Task: estimate the r2SCAN+U result for the (010) surface of Co(VO)2(PO4)2 [P21/c, no. 14] (top layer half a plane of O, then V, from the bulk band edges).
Answer: CBM depth below vacuum 4.2 eV

Q: What does HSE06 hybrid DFT give for the (001) surface of AgCuHgSiS4 [I-4, no. 82] (top layer Ag (out of AgCu), then 2 S, from the bulk band edges)?
A: The CBM depth below vacuum is 4.0 eV.

Task: estimate the r2SCAN+rVV10 result for the (010) surface of AsS2 [P-1] (ending in S over S and As, from the bulk band edges).
Answer: CBM depth below vacuum 4.1 eV

Q: What does HSE06 hybrid DFT give for the (10-17) surface of SrCaSeS [R3m, no. 160] (top layer half a plane of Ca, then Se, from the bulk band edges)?
A: The CBM depth below vacuum is 1.9 eV.

Q: What does r2SCAN meta-GGA give for the (10-1) surface of Ca4Ru2O9 [P21/c] (ending in 3 O over CaRu2, from the bulk band edges)?
A: The CBM depth below vacuum is 3.8 eV.

Task: estimate the r2SCAN meta-GGA result for the (11-2) surface of Ca4ZrTi3Si4O20 [P-1, no. 2] (top layer 4 O, then 4 O and Ca4ZrTi3Si4O4, from the bulk band edges).
Answer: CBM depth below vacuum 3.8 eV

Task: estimate the HSE06 hybrid DFT result for the (10-10) surface of Er(OH)3 [P63/m, no. 176] (top layer O, then 2 H, from the bulk band edges) (remark: 4f levels left out).
Answer: CBM depth below vacuum 1.1 eV

Task: estimate the r2SCAN meta-GGA result for the (21-30) surface of Mg3MnH7 [P63/mmc] (ending in half a plane of H over 2 H (out of Mg2H3), Mg2H (out of Mg2H3), half a plane of H and Mg2Mn2, from the bulk band edges).
Answer: CBM depth below vacuum 2.1 eV

Q: What does r2SCAN meta-GGA give for the (0001) surface of alpha-Si3N4 [P31c, no. 159] (top layer 3 N, then 3 Si, from the bulk band edges)?
A: The CBM depth below vacuum is 1.8 eV.
In experiments on Si3N4 (amorphous), the electron affinity is 2.1 eV.

Q: What does r2SCAN+rVV10 give for the (100) surface of SnGeTe2 [Pnma] (ending in 2 Te over Sn, from the bulk band edges)?
A: The CBM depth below vacuum is 4.3 eV.

Q: What does r2SCAN+rVV10 give for the (001) surface of Ge4SeS3 [Pm] (ending in S over Ge, Ge, S and Se, from the bulk band edges)?
A: The CBM depth below vacuum is 4.2 eV.

Q: What does r2SCAN+rVV10 give for the (001) surface of intermetallic BaMg2Bi2 [I4/mmm, no. 139] (top layer half a plane of Ba, then Bi, from the bulk band edges)?
A: The CBM depth below vacuum is 1.6 eV.

Task: estimate the HSE06 hybrid DFT result for the (011) surface of Ag2GeO3 [P212121, no. 19] (top layer Ag, then half a plane of Ag and O, from the bulk band edges).
Answer: CBM depth below vacuum 4.0 eV

Q: What does r2SCAN meta-GGA give for the (0001) surface of LaFeN2 [P3121] (ending in half a plane of La over N, from the bulk band edges)?
A: The CBM depth below vacuum is 2.1 eV.

Q: What does HSE06 hybrid DFT give for the (103) surface of Bi2O2S [I4/mmm, no. 139] (top layer O, then Bi, from the bulk band edges)?
A: The CBM depth below vacuum is 4.0 eV.

Task: estimate the r2SCAN meta-GGA result for the (001) surface of zinc indium tin phosphide ZnIn2SnP4 [I-42m, no. 121] (top layer half a plane of ZnSn, then 2 P, from the bulk band edges).
Answer: CBM depth below vacuum 4.0 eV

Task: estimate the HSE06 hybrid DFT result for the (102) surface of Sn4Se3S [Pm, no. 6] (top layer Se, then Se and 2 Sn, from the bulk band edges).
Answer: CBM depth below vacuum 4.1 eV

Q: What does r2SCAN meta-GGA give for the (010) surface of bismuth manganese sulfide Bi4MnS7 [C2/m, no. 12] (top layer Bi4MnS7, then Bi4MnS7, from the bulk band edges)?
A: The CBM depth below vacuum is 4.1 eV.

Task: estimate the r2SCAN meta-GGA result for the (111) surface of thortveitite-type Sc2Ge2O7 (top layer O, then O and Sc, from the bulk band edges).
Answer: CBM depth below vacuum 2.3 eV

Task: estimate the r2SCAN+rVV10 result for the (110) surface of KBiP2S7 [P21/c, no. 14] (top layer S, then S, from the bulk band edges).
Answer: CBM depth below vacuum 3.6 eV

Q: What does r2SCAN+U give for the (100) surface of In2VO5 [Pna21] (ending in 2 O over InV, from the bulk band edges)?
A: The CBM depth below vacuum is 4.2 eV.

Task: estimate the r2SCAN+rVV10 result for the (10-10) surface of Ge3Te2Se [P3m1] (ending in half a plane of GeTe over GeSe, from the bulk band edges).
Answer: CBM depth below vacuum 4.1 eV

Task: estimate the r2SCAN meta-GGA result for the (10-10) surface of lanthanum titanium sulfide La6Ti3S14 [P3, no. 143] (top layer S, then S, La, TiS and LaS, from the bulk band edges).
Answer: CBM depth below vacuum 3.9 eV

Q: What does HSE06 hybrid DFT give for the (210) surface of ullmannite-type IrSbSe [P213] (ending in Sb over Ir, from the bulk band edges)?
A: The CBM depth below vacuum is 3.8 eV.

Q: What does HSE06 hybrid DFT give for the (11-20) surface of SbB2O4F [P32] (ending in F over half a plane of O, B, BO, Sb, OF, SbB (out of SbB2), O, O, O (out of OF) and 2 O, from the bulk band edges)?
A: The CBM depth below vacuum is 2.5 eV.

Task: estimate the HSE06 hybrid DFT result for the (10-1) surface of barium yttrium silver sulfide Ba2YAg5S6 [C2/m, no. 12] (top layer Ag, then Ag, from the bulk band edges).
Answer: CBM depth below vacuum 2.7 eV

Q: What does r2SCAN+rVV10 give for the (100) surface of SiSe2 [P21/c, no. 14] (top layer 2 Se, then Si, from the bulk band edges)?
A: The CBM depth below vacuum is 3.4 eV.

Task: estimate the HSE06 hybrid DFT result for the (110) surface of CuInSeS [Cc, no. 9] (top layer Cu, then S, from the bulk band edges).
Answer: CBM depth below vacuum 4.7 eV

Task: estimate the r2SCAN+rVV10 result for the (102) surface of copper gold aluminum telluride CuAuAl2Te4 [I-4, no. 82] (top layer CuAuAl2Te3, then Te, from the bulk band edges).
Answer: CBM depth below vacuum 3.9 eV

Task: estimate the r2SCAN meta-GGA result for the (001) surface of CuAlGeS4 [I-4, no. 82] (top layer 2 S, then CuAl, from the bulk band edges).
Answer: CBM depth below vacuum 4.0 eV

Q: What does HSE06 hybrid DFT give for the (102) surface of NdBi2O4Cl [P4/mmm, no. 123] (top layer O, then O and Bi, from the bulk band edges) (remark: 4f levels left out)?
A: The CBM depth below vacuum is 4.2 eV.

Q: What does r2SCAN+U give for the (11-1) surface of W(PO4)F [C2/c, no. 15] (top layer O, then P, from the bulk band edges)?
A: The CBM depth below vacuum is 7.2 eV.